| Crystal | Symmetry | System | Functional | Result |
|---|---|---|---|---|
| hexagonal AgCr3F10 | P63mc | - | PBE+U | lattice parameter along the a axis 7.000 Å; length of lattice vector c 10.38 Å |
| orthorhombic WTiO4 | Pmmm | (100) biaxial strain, ε = +3% | PET-OMAD-S (machine-learned potential) | elastic strain energy 24.43 meV atom⁻¹; average in-plane normal stress (+ tensile, − compressive) 11.74 GPa |